Simulation summary

Task: estimate the rev-vdW-DF2//r2SCAN+rVV10 result for the etch step *ZrF2 + *O + HF(g) + H2O(g) → *ZrF2-F + *O-H + H2O(g) (HF splitting its H-F bond over ZrF2 and O, with H2O as the proton's relay) on fluorinated monoclinic ZrO2(001), with 7.5 bridging F per nm² (1.07 nm² cell) (remark: not checked against measurements; no saddle was found; the barrier from the intact adsorbed state is unknown).
Answer: overall energy barrier (largest increase from any state to a subsequent one, including desorption) 0.62 eV

Q: What does HSE06 on r2SCAN geometries give for an O atom (bonded to 3 Ga; 2.57 Å from the defect) at an O vacancy holding one H (charge +1; as H on metal; the missing O was bonded to 1 In, 2 Ga and 1 Zn; nearest metals Ga at 2.0 Å, Zn at 2.1 Å, In at 2.3 Å, Ga at 2.4 Å and Ga at 3.4 Å) in amorphous 2:3:1 indium-gallium-zinc oxide (remark: such values missed their lab check; a learned potential made the glass; includes a lasting rearrangement of the glass)?
A: The ¹⁷O quadrupole coupling constant (C_Q) is 6.15 MHz.

Task: estimate the RPBE on rescaled r2SCAN geometries result for a freestanding 2.95 nm (110) film of WSi<sub>2</sub> in I4/mmm, tetragonal (conduction along [1-1-1] at 300 K, 13 atomic planes thick) (remark: not checked against measurements).
Answer: ballistic conductance normalised to width 9.63 G₀/nm, ballistic Landauer conductance per cross-sectional area G/A 0.250 ×10¹⁵ S/m², per-area ballistic conductance ratio (G/A)/(G/A)_bulk 1.57 and electrical conductivity normalized to the bulk value for the same constant relaxation time 0.844

Q: What does HSE06 on r2SCAN geometries give for an In atom (bonded to 6 O; to 5 O without the defect; 2.70 Å from the defect) at interstitial H (charge -1; as a hydroxyl; nearest metals In at 2.6 Å, Zn at 2.7 Å, In at 2.7 Å, Zn at 2.9 Å and Zn at 2.9 Å) in non-crystalline In-Zn oxide of metal composition In:Zn = 1:3 (remark: such values missed their lab check, which had only other elements; a learned potential made the glass; it may ionize in a larger cell; metals trap two of the electrons, and in HSE06 such forms are almost never as stable as charge +1; includes a lasting rearrangement of the glass; the sign means little, as η is near 1)?
A: The ¹¹⁵In NMR quadrupolar coupling parameter C_Q is -189 MHz.

Q: What does PBEsol on rescaled r2SCAN geometries give for a bromine interstitial defect in VSi<sub>2</sub> in P6<sub>2</sub>22, hexagonal (most stable configuration, Br on the site of a displaced Si atom, 5 V and 9 Si neighboring Br, host Si left off lattice positions, relative to Br<sub>2</sub> gas) (remark: not checked against measurements; the lowest interstitial has a host atom off its site, which may take a high barrier to reach; in the undisturbed crystal it would dissolve less, bind to vacancies much more strongly and perhaps move faster)?
A: The solution energy without ZPE correction is 7.52 eV and the heat of solution with the ZPE correction calculated in r2SCAN is 7.55 eV.

Q: What does optB86b-vdW give for a GaSe-type Ga<sub>2</sub>SSe homobilayer with Se-terminated inner faces and S-terminated outer faces in AbbA BaaB stacking, Ga pairs in the middle of each layer (stacking listed bottom to top, anions in uppercase) (remark: not checked against measurements)?
A: The computed energy gap is 1.72 eV.

Task: estimate the GGA-PBEsol result for wurtzite AlN co-doped with Ca (8.33% of cation sites) and Ti (8.33% of cation sites) ((0001) film, +3% biaxial strain, Al<sub>40</sub>Ca<sub>4</sub>Ti<sub>4</sub>N<sub>48</sub> SQS cell, homogeneous polarization switching via the h-BN-like structure) (remark: the same calculation in r2SCAN+rVV10 missed its lab check; real films switch at far lower fields).
Answer: homogeneous-switching coercive field from the path's steepest slope, forward 15.5 MV/cm and E<sub>c</sub>,int from the path's maximum slope, backward direction 14.2 MV/cm

Task: estimate the r2SCAN+rVV10 result for a gain peak (mostly the O-H stretch of weakly hydrogen-bonded OH bonded to Si) in the infrared difference spectrum (after less before, reacting groups only, field normal to the surface, 20 cm-1 line width) of the step O-HfBr3* + H → O-HfBr2* + HBr (earlier: HfBr4 binds at O-H and loses Br as HBr) on α-cristobalite SiO<sub>2</sub>(101) slab bearing 4.9 single silanols (≡Si-OH) per square nanometer of surface (supercell cross-section 1.6 nm²) (remark: such values missed their lab check in r2SCAN+rVV10; the product may have lower forms).
Answer: harmonic frequency ω 3572 cm⁻¹

Task: estimate the harmonic transition-state theory on optB88-vdW//rev-vdW-DF2 result for CH<sub>3</sub>CH(CH<sub>3</sub>)OH(ads) → CH<sub>3</sub>CH(CH<sub>2</sub>)OH(ads) + H(ads) on Mo(110) at a CH<sub>2</sub>CHCHCH<sub>2</sub> precoverage of 1.8 nm⁻² (cell cross-section 1.12 nm^2) (remark: the same calculation in rev-vdW-DF2 missed its lab check on clean surfaces' barriers; the layer has a lower arrangement that the search missed; any barrier to entering the layer is left out; may be too fast, as any rise to the separated fragments isn't counted).
Answer: log10(reaction probability per collision from the gas) at 300 °C, site blocking by the layer ignored -2.2

Q: What does DFT-LDA give for a bilayer of ZrSSe (S-Zr-Se from the bottom) on ZrSSe (Se-Zr-S from the bottom) sliding from AcB CbA to AcB AcB stacking (stacking listed bottom to top, anions in uppercase) (remark: not checked against measurements)?
A: The lattice constant set equal to that of the freestanding monolayer is 3.657 Å, the sliding barrier (out of AcB AcB stacking) is 38.23 meV per unit cell, the sliding barrier per area (out of AcB AcB stacking) is 3.300 meV/Å², the sliding barrier (out of AcB CbA stacking) is 0.43 meV per unit cell and the peak interlayer shear stress (out of AcB AcB stacking) is 525 MPa.

Q: What does r2SCAN+rVV10 give for antipolar orthorhombic (Pbca) Hf0.5Zr0.5O2 with Y on 9.38% of the cation sites and V on 9.38% of the cation sites (stress-free, one quasi-random Hf13Zr13Y3V3O64 cell)?
A: The Q<sub>Bader</sub>(Y), mean is 2.25 e, the Q<sub>Bader</sub>(Hf), mean is 2.72 e, the Q<sub>Bader</sub>(Zr), mean is 2.69 e, the Q<sub>Bader</sub>(V), mean is 2.34 e and the Q<sub>Bader</sub>(O), mean is -1.31 e.

Task: estimate the BEEF-vdW on rev-vdW-DF2 geometries result for an ordered monolayer of the thiol C11H22S (R-SH → RS* + ½ H2, R = undec-10-enyl) on pristine Rh(111) (remark: not checked against measurements; a small difference, which magnifies errors).
Answer: ΔE per added molecule (4.02 → 4.60 molecules/nm², ΔE < 0 favorable) -1.9 eV and ΔE per added molecule (4.60 → 5.36 molecules/nm², ΔE < 0 favorable) -2.2 eV

Q: What does r2SCAN meta-GGA give for substitutional Re on the Mo site in amorphous Mo<sub>2</sub>C (avg. over sites) (remark: a learned potential made the glass)?
A: The QTAIM charge of Re is 0.01 e, the Re Bader volume is 16.0 Å³, the atomic magnetic moment of Re is 0 μ_B and the shortest interatomic distance from Re is 2.13 Å.

Task: estimate the PBEsol on HSE06 geometries result for vanadium (V, which isn't a vacancy) on Hf's site in monoclinic HfO2 in P21/c (charge -2, spin 3/2, about C1 symmetry, nucleus: O with 3 Hf at 2.09 to 2.19 Å and 1 V at 2.20 Å, 2.2 Å from the atom with the most spin).
Answer: Fermi contact hyperfine coupling a<sub>iso</sub> of ¹⁷O 2.03 MHz, uniaxial hyperfine constant b of the oxygen-17 nucleus (A∥ = a + 2b) 0.49 MHz, quadrupolar coupling constant χ of oxygen-17 -1.01 MHz and site spin magnetisation (Voronoi-cell integration) 0.035 electrons

Task: estimate the ωB97M-V/SMD//B3LYP-D4 result for the cleavage of the In–Sb bond by HBr in water for the In(OH)<sub>2</sub>(H<sub>2</sub>O)-SbH<sub>2</sub> cluster model of InSb (pathway with the new ligand coordinating to the metal first, 3 additional explicit waters, preformed etchant complex at 1 mol/L) (remark: this method missed its lab check; the metal has fewer neighbors than in many solids, so may react far more easily than its film; the metal may hold too few waters; ωB97M-V's barriers on metals are below measured ones).
Answer: overall free-energy barrier ΔG‡ (25 °C, largest climb from the reactants or any earlier minimum) 133.2 kJ mol⁻¹ and log₁₀(k<sub>TST</sub>/s⁻¹) per bond (25 °C, [preassociated etchant] = 1 M) -10.5

Task: estimate the TASK on r2SCAN geometries result for heavily germanium-doped BP (F-43m, 1.3×10²¹ dopant atoms/cm³ on 3.12% of the boron sites) (non-SOC calculation, ordered array of neutral impurities, host at its undoped r2SCAN lattice constants) (remark: not checked against measurements).
Answer: Ω<sub>cell</sub> × rms electron–dopant matrix element M<sub>kk</sub>′ for k and k′ 0.69 Å⁻¹ apart at 0.04 eV from the band edge 10 eV Å³

Task: estimate the r2SCAN on r2SCAN+rVV10 geometries result for an O atom (bonded to H and O; donating an H bond to O) of intact adsorbed H2O2 on hydroxylated anatase TiO<sub>2</sub> (001) facet with 4.7 singly coordinated OH groups per nm² (at a coverage of 0.78/nm²) (remark: the real surface's full reconstruction is left out; less sure, as electrons probably drifted into a level that the hole pulls down).
Answer: Bader charge of O with the core hole (hole charge included) -0.56 e and change in adsorbate Bader electron population from the ground state to the core-hole state (overestimates electron transfer) 0.32

Task: estimate the r2SCAN+rVV10 result for cation–anion codoped Pca2₁ ZrO<sub>2</sub> (Y on 6.25% of cation sites, H on 3.12% of anion sites) (stress-free, one Zr<sub>30</sub>Y<sub>2</sub>O<sub>62</sub>H<sub>2</sub> SQS, homogeneous ferroelectric reversal, oxygen shifting across the cation planes via the Pbcm phase) (remark: not checked against measurements).
Answer: ΔE<sub>sw</sub> (switching barrier) 125.4 meV per formula unit, ΔE between final and initial polarization states, E<sub>final</sub> − E<sub>initial</sub>, with dopants kept on their original sites 0.0 meV per formula unit and switched charge density along c divided by two (P<sub>s</sub>) 65.6 μC cm⁻²

Q: What does r2SCAN+rVV10 give for monoclinic HfO<sub>2</sub> (P21/c) with compensating vacancies on 1.56% of the O sites and 6.25 cat.% La successively filling adjacent cation planes perpendicular to the b axis of the polar phase (variable-cell relaxation to zero stress, Hf<sub>30</sub>La<sub>2</sub>O<sub>63</sub> supercell)?
A: The ε<sub>r</sub>^S (static, mean) is 18.2, the minimum principal value of the static relative permittivity tensor at fixed strain is 15.3, the intermediate principal clamped static permittivity ε^S is 19.1 and the ε<sub>max</sub>^S (static, largest principal value) is 20.2.

Task: estimate the result of a mean-field microkinetic model on r2SCAN+rVV10//rev-vdW-DF2 (worse than guessing on published processes) for thermal ALD of Mo<sub>2</sub>N on Mo/N-terminated β-Mo<sub>2</sub>N(001) from MoCl<sub>5</sub>, then NH<sub>3</sub>, then H<sub>2</sub> (doses: 10 Pa for 2 s then 100 Pa for 10 s then 100 Pa for 10 s, with 5 s purges) (remark: this model missed its lab check; the model lacks some of a nitride's states, so a lack of growth may be false; saturation is unsure, as dense layers rebuild the surface; no growth of Mo2N; that may be false, as this functional puts deposition too far uphill).
Answer: net areal density of Mo atoms added per cycle at 400 °C 0.00 atoms/nm² and net areal density of N atoms added per cycle at 400 °C 0.00 atoms/nm²

Q: What does ωB97M-V//ωB97X-D3(BJ) give for the gas-phase protolysis Co(tmeda)Cl2 + CH3CH(CH3)OH → Co(CH3CH(CH3)O)(tmeda)Cl + HCl (tmeda: tetramethylethylenediamine) (remark: this method missed its lab check on transition metals' reaction enthalpies)?
A: The enthalpy of reaction at 298 K is 87.9 kJ mol⁻¹, the Δ<sub>r</sub>G(100 °C, 1 bar) is 102.1 kJ mol⁻¹, the Δ<sub>r</sub>G(200 °C, 1 bar) is 106.5 kJ mol⁻¹, the Δ<sub>r</sub>G(300 °C, 1 bar) is 111.0 kJ mol⁻¹ and the Δ<sub>r</sub>G(400 °C, 1 bar) is 115.5 kJ mol⁻¹.

Task: estimate the rev-vdW-DF2 with HSE06 band edges result for rhodium at the bismuth position in rhombohedral Bi<sub>2</sub>Te<sub>3</sub> in R-3m, rhombohedral (chemical potentials referenced to the elemental phases) (remark: not checked against measurements).
Answer: formation energy (E<sub>F</sub> = E<sub>g</sub>/2) 0.57 eV and favored charge state for the Fermi level at the gap center 0.00 e

Q: What does ωB97X-D3(BJ) give for the transition state of the gas-phase oxidative addition NbCp(CO)3 + SiH2Cl2 → Nb(SiH2Cl)CpCl(CO)3 (singlet pathway)?
A: The length of the Si-Cl bond being cleaved is 2.17 Å, the Mayer bond order of the scissile silicon–chlorine bond is 0.83, the bond-forming Nb···Si distance is 2.94 Å, the MBO of the forming Nb–Si bond is 0.34, the bond-forming Nb···Cl distance is 2.60 Å and the MBO of the forming Nb–Cl bond is 0.52.

Task: estimate the rev-vdW-DF2 result for a single Nb atom adsorbed on a suspended 2H-WSe<sub>2</sub> monolayer (remark: the same atoms are lower as another defect; such values missed their lab check).
Answer: double donor level (2+/+) above E<sub>v</sub> -0.55 eV, double donor level (2+/+) below E<sub>c</sub> 2.15 eV, CTL (+2/+1) w.r.t. vacuum -5.87 eV, donor level (+/0) above E<sub>v</sub> 0.47 eV, donor level (+/0) below E<sub>c</sub> 1.13 eV and CTL (+1/0) w.r.t. vacuum -4.85 eV